First-principles data

Q: What does DFT-r2SCAN give for GdScS3 (Pnma)?
A: The average volume of gadolinium atoms by Bader partitioning is 16.8 Å^3, the average volume of scandium atoms by Bader partitioning is 9.8 Å^3 and the average volume of sulfur atoms by Bader partitioning is 27.1 Å^3.

Q: What does DFT-r2SCAN give for ScRu2RhC (P4/mmm)?
A: The ΔHf is -0.40 eV/atom.

Q: What does DFT-r2SCAN give for Ti6PtAu (Pm-3)?
A: The ΔHf is -0.54 eV/atom.

Q: What does DFT-r2SCAN give for RbZn2(SeO3)2(OH) (P-1)?
A: The bulk modulus divided by modulus of rigidity is 1.92, the P-wave velocity VP is 3.09 km s⁻¹, the sound velocity vT (shear mode) is 1.71 km s⁻¹, the Debye velocity is 1.91 km s⁻¹, the characteristic Debye temperature Θ is 230 K and the κph,min is 0.59 W/m·K.

Q: What does r²SCAN+U+rVV10 give for MnSb2F12 (P-1)?
A: The average volume of manganese atoms by Bader partitioning is 9.9 Å^3, the average volume of antimony atoms by Bader partitioning is 8.3 Å^3 and the average volume of fluorine atoms by Bader partitioning is 14.5 Å^3.

Q: What does DFT-HSE06 give for YRuH4 (P2_1/c)?
A: The calculated bandgap is 0.00 eV.

Task: estimate the DFT-r2SCAN result for Ra2AmB6O12 (R-3).
Answer: magnetic polarization J 0.28 T and spin polarisation P(EF) 90 %

Task: estimate the DFT-r2SCAN result for LaIrSn2 (Immm).
Answer: average volume of lanthanum atoms by Bader partitioning 22.9 Å^3, average volume of iridium atoms by Bader partitioning 26.1 Å^3 and average volume of tin atoms by Bader partitioning 24.5 Å^3

Q: What does r²SCAN+rVV10 give for C17H38N4O3 (P1)?
A: The elastic modulus c44 is 5.1 GPa, the elastic modulus c55 is 5.2 GPa, the elastic modulus c66 is 3.5 GPa, the elastic modulus c14 is 2.0 GPa, the elastic modulus c15 is -1.7 GPa and the elastic modulus c16 is 0.8 GPa.

Task: estimate the DFT-r2SCAN result for FeRuRh6 (P4/mmm).
Answer: ⟨q_Bader⟩(Fe) 0.76 e, ⟨q_Bader⟩(Ru) 0.24 e and ⟨q_Bader⟩(Rh) -0.17 e

Q: What does DFT-r2SCAN give for BaPd2Zn5 (Immm)?
A: The ΔHf is -0.36 eV/atom.

Q: What does DFT-r2SCAN give for Sr13Al14 (C2/m)?
A: The strontium 4d density of states at the Fermi energy per eV per strontium atom is 0.36 and the aluminum 3p density of states at the Fermi energy per eV per aluminum atom is 0.36.

Task: estimate the DFT-r2SCAN result for beta-Sn2P2O7 (P-1).
Answer: average volume of tin atoms by Bader partitioning 25.7 Å^3, average volume of phosphorus atoms by Bader partitioning 2.9 Å^3 and average volume of oxygen atoms by Bader partitioning 16.5 Å^3

Q: What does DFT-r2SCAN give for W2Rh2Pt (C2/c)?
A: The average volume of tungsten atoms by Bader partitioning is 13.7 Å^3, the average volume of rhodium atoms by Bader partitioning is 14.7 Å^3 and the average volume of platinum atoms by Bader partitioning is 17.0 Å^3.

Q: What does DFT-r2SCAN give for Ho5Mg24 (I-43m)?
A: The volume-normalized absorption cross section of a small nanosphere in water (400–700 nm) is 14 μm²/μm³ and the volume-normalized absorption cross section of a small nanosphere in water (700–1350 nm) is 3.5 μm²/μm³.

Q: What does r²SCAN+U+rVV10 give for MoAs2O7 (P2_1/c)?
A: The electron effective mass is 2.50 mₑ.

Task: estimate the DFT-r2SCAN result for Ni8P2S (C2/m).
Answer: reflectance at 450 nm 48 %, reflectance at 550 nm 56 %, reflectance at 633 nm 58 % and reflectance at 650 nm 58 %

Q: What does r²SCAN+rVV10 give for C4H7CdN3O6S (P-1)?
A: The energy above the convex hull is 136 meV atom⁻¹, the E_coh per atom is 4.50 eV/atom and the ρ_calc is 2.47 g/cm3.

Q: What does DFT-r2SCAN give for CoNiPt (P2_1/m)?
A: The Co-site μ_spin magnitude (incl. SOC) is 2.08 μB, the Ni-site μ_spin magnitude (incl. SOC) is 0.91 μB, the Pt-site μ_spin magnitude (incl. SOC) is 0.35 μB and the net spin moment μS from a spin-orbit calculation is 3.10 μB per formula unit.

Task: estimate the DFT-r2SCAN result for Gd4SiS3 (I4/mmm).
Answer: ΔHf -1.96 eV/atom

Q: What does DFT-r2SCAN give for Ca2FeRh2 (Immm)?
A: The ⟨q_Bader⟩(Ca) is 1.32 e, the ⟨q_Bader⟩(Fe) is 0.05 e and the ⟨q_Bader⟩(Rh) is -1.34 e.

Q: What does r²SCAN+rVV10 shifted to the HSE06 gap give for BiHgTeI (P3m1)?
A: The long-wavelength limit of the optical refractive index n∞ is 3.16, the ion-clamped dielectric constant is 9.98, the refractive index at 589 nm is 4.18, the long-wavelength Δn is 0.100, the Δn at 589 nm is 0.110 and the absorption threshold for vertical transitions at α = 1 μm⁻¹ is 1.78 eV.

Task: estimate the DFT-r2SCAN result for the 99Ru Mössbauer spectrum of NbNiRuZn (I-4m2).
Answer: Ru Mössbauer shift δ (w.r.t. Ru metal) -0.13 mm/s, quadrupole coupling eQV_zz at the Ru site 0.12 mm/s, EFG Vzz (Ru) 1.57 ×10²¹ V/m² and EFG asymmetry parameter η at the Ru site 0.00

Q: What does DFT-r2SCAN give for BaSr2Cu2 (P4/mbm)?
A: The shear modulus μ is 12.1 GPa, the Young's modulus is 30.5 GPa, the lateral contraction ratio ν is 0.26, the ρ_calc is 4.41 g/cm3, the incompressibility K is 21.4 GPa and the universal elastic anisotropy index is 0.07.